compound & space group & functional & remark & result \\
\hline
Zn/BeTe(110) stack & - & r²SCAN with HSE06 band edges & this method failed a lab check: a barrier's change between two contacts on one III–V crystal; this method failed a lab check: a barrier's change between two nitrides or other such compounds on Si or Ge & Schottky barrier Φn 1.59 eV; Schottky barrier Φp 0.814 eV \\
rhombohedral Ca₂AsI(101̄4) grown on tetragonal BaTiO₃(100) & - & r²SCAN+rVV10 with HSE06 band edges & - & VBO (Ca₂AsI relative to BaTiO₃) 3.36 eV; CBO (Ca₂AsI relative to BaTiO₃) 2.17 eV \\
hexagonal Hf₅Al₃N(101̄0)/orthorhombic P(010) interface & - & r²SCAN+rVV10 & this method failed a lab check: work of separation & interface separation energy 1.83 J m⁻² \\
fcc Pt(100)/orthorhombic Pd₇Se₄(010) interface, fit 2 & - & r²SCAN+rVV10 & - & interface separation energy 2.72 J m⁻²; shortest interfacial contact distance 2.49 Å; Φ(Pt) − Φ(Pd₇Se₄) 0.894 eV \\
half-Heusler ThNiSn(110)/cubic Si(110) interface & - & r²SCAN+rVV10 & - & interface separation energy 2.41 J m⁻²; shortest interfacial contact distance 2.35 Å; interface dipole potential -1.63 eV \\
cubic ScPt(110)/rock-salt KF(100) interface, fit 2 & - & r²SCAN+rVV10 & - & shortest interfacial contact distance 2.14 Å; interface dipole potential 3.55 eV \\
fcc Pt(111)/cubic ZrIr₃(111) interface & - & r²SCAN+rVV10 & - & interface separation energy 5.19 J m⁻²; shortest interfacial contact distance 2.72 Å; Φ(Pt) − Φ(ZrIr₃) 1.06 eV \\
hexagonal ZnO(112̄0)/chalcopyrite CaGeN₂(001) interface & - & r²SCAN+rVV10 & - & interface separation energy 2.68 J m⁻²; shortest interfacial contact distance 1.87 Å; interface dipole potential 1.71 eV \\
hexagonal Hf(0001)/cubic LaAlO₃(110) interface & - & r²SCAN+rVV10 & - & shortest interfacial contact distance 2.00 Å; interface dipole potential 1.86 eV \\
β-AlGaO3/β-Al1.5Ga0.5O3 on β-Al0.25Ga1.75O3(010) & - & a dielectric-dependent hybrid + SOC & this method failed a lab check: barrier for holes & VBO (β-AlGaO₃ relative to β-Al₁.₅Ga₀.₅O₃) 0.120 eV \\
hexagonal CuScO₂(112̄2)/tetragonal CuGaSe₂(101) interface & - & r²SCAN+rVV10 & - & interface separation energy 1.24 J m⁻²; shortest interfacial contact distance 1.85 Å; interface dipole potential -0.956 eV \\
TiAl(101)/C-terminated Ti₃AlC(111) & - & r²SCAN+rVV10 & - & work of interfacial separation per unit area 4.55 J m⁻²; work of adhesion Wad (at most 2γ_metal) 4.09 J m⁻²; contact angle (CA) 0 °; film–substrate separation 1.21 Å \\
Pt3Sc on amorphous SiO2 & - & r²SCAN with HSE06 band edges & a learned potential made the glass; doubtful & Schottky barrier Φp 4.78 eV \\
In₀.₃₇₅Al₀.₃₇₅Ga₀.₂₅As₀.₃₁₂₅Sb₀.₆₈₇₅–In₀.₃₇₅Al₀.₅₆₂₅Ga₀.₀₆₂₅As₀.₃₁₂₅Sb₀.₆₈₇₅ heterointerface on a (001) In₀.₆₂₅Al₀.₃₇₅As substrate & - & HSE06 + SOC & - & CBO (In₀.₃₇₅Al₀.₅₆₂₅Ga₀.₀₆₂₅As₀.₃₁₂₅Sb₀.₆₈₇₅ relative to In₀.₃₇₅Al₀.₃₇₅Ga₀.₂₅As₀.₃₁₂₅Sb₀.₆₈₇₅) 0.235 eV; VBO (In₀.₃₇₅Al₀.₃₇₅Ga₀.₂₅As₀.₃₁₂₅Sb₀.₆₈₇₅ relative to In₀.₃₇₅Al₀.₅₆₂₅Ga₀.₀₆₂₅As₀.₃₁₂₅Sb₀.₆₈₇₅) 0.0513 eV; computed band gap Eg of In₀.₃₇₅Al₀.₃₇₅Ga₀.₂₅As₀.₃₁₂₅Sb₀.₆₈₇₅ 0.853 eV; computed band gap Eg of In₀.₃₇₅Al₀.₅₆₂₅Ga₀.₀₆₂₅As₀.₃₁₂₅Sb₀.₆₈₇₅ 1.14 eV \\
SrZrO3/KNbO3 on PrScO3(001) & - & a dielectric-dependent hybrid + SOC & this method failed a lab check: barrier for electrons & CBO (KNbO₃ relative to SrZrO₃) -2.48 eV \\
tetragonal RbAgO(101) grown on trigonal SrSb₂O₆(101̄1) & - & r²SCAN+rVV10 with HSE06 band edges & - & VBO (RbAgO relative to SrSb₂O₆) 2.96 eV; CBO (RbAgO relative to SrSb₂O₆) 0.989 eV \\
monoclinic ScAl₃N₄(010) [wurtzite (11-20)] grown on cubic CoCr₂O₄(111) & - & r²SCAN+rVV10 with HSE06 band edges & - & VBO (ScAl₃N₄ relative to CoCr₂O₄) -0.431 eV; CBO (ScAl₃N₄ relative to CoCr₂O₄) 0.756 eV \\
tetragonal Ba₂CaWO₆(101)/cubic HfO₂(111) interface & - & r²SCAN+rVV10 & - & interface separation energy 1.14 J m⁻²; shortest interfacial contact distance 1.92 Å; interface dipole potential -2.12 eV \\
orthorhombic BaAg₂(011)/monoclinic NiPS₃(001) interface & - & r²SCAN+rVV10 & this method failed a lab check: work of separation & interface separation energy 0.845 J m⁻² \\
WC-type MoP(101̄1)/SnSe(010) [Cmcm] interface & - & r²SCAN+rVV10 & - & shortest interfacial contact distance 2.65 Å; interface dipole potential 0.560 eV \\
2D heterostructure PtSe₂/SnSe₂ & - & HSE06 with r²SCAN's spin-orbit shift & - & computed band gap Eg of SnSe₂ 1.45 eV; computed band gap Eg of PtSe₂ 1.74 eV \\
Hf3C2Sb & P63/mmc & DFT-r2SCAN & - & magnetic moment 0.00 μB per atom \\
cubic TiRu(100)/4H SiC(101̄0) interface & - & r²SCAN+rVV10 & - & shortest interfacial contact distance 2.04 Å; interface dipole potential -0.677 eV \\
SrHfO₃–LaLuO₃ heterointerface on a (001) LaLuO₃ substrate & - & a dielectric-dependent hybrid + SOC & this method failed a lab check: barrier for electrons & CBO (LaLuO₃ relative to SrHfO₃) 1.04 eV \\
monoclinic InTaO₄(010)/tetragonal CuInSe₂(101) interface, fit 2 & - & r²SCAN+rVV10 & - & interface separation energy 0.647 J m⁻²; shortest interfacial contact distance 1.96 Å; interface dipole potential 0.0426 eV \\
defect chalcopyrite ZnIn₂Se₄(001) covered by cubic TiN(100), fit 2 & - & r²SCAN+rVV10 with HSE06 band edges & this method failed a lab check: a barrier's change between two metals on one substrate & Schottky barrier Φn 0.0262 eV; Schottky barrier Φp 1.79 eV \\
F-43m ZnTe(110) on F-43m ScNiBi(110) & - & r²SCAN+rVV10 with HSE06 band edges & - & VBO (ZnTe relative to ScNiBi) -1.55 eV; CBO (ZnTe relative to ScNiBi) 0.277 eV \\
hexagonal Nb₄AlC₃(0001)/monoclinic AlGa₃N₄(010) [wurtzite (11-20)] interface & - & r²SCAN+rVV10 & this method failed a lab check: work of separation & interface separation energy 2.91 J m⁻² \\
cubic VH₂(110)/cubic IrP₃(110) interface & - & r²SCAN+rVV10 & - & shortest interfacial contact distance 1.82 Å; interface dipole potential -0.478 eV \\
Sn/InAlAs₂(110) stack & - & DFT-r2SCAN & - & interface energy 0.442 J m⁻² \\
Sc₅Si₃/SiGe(001) stack & - & DFT-r2SCAN & - & interface energy 0.595 J m⁻² \\
Cu(111)/TeO₂(101) & - & r²SCAN+rVV10 & - & film–substrate separation 2.02 Å \\